First-principles data

compound & case & theory & remark & A$_{iso}$(¹³⁹La) [MHz] & ¹³⁹La dipolar hyperfine term A$_{dip}$ (A∥ = A$_{iso}$ + 2A_dip) [MHz] \\
\hline
A-La$_2$O$_3$ & Sr at the La position next to a missing O atom (SrLa–VO), charge 0, spin 1/2, on the O site with 6 La at a mean 2.73 Å, about Cs symmetry, nucleus: La with 6 O at 2.30 to 2.76 Å, 3.93 Å from the atom with the most spin, mean of 2 alike & DD-PBE0 on HSE06 geometries & the isotropic part lacks core polarization & 146 & 22.4 \\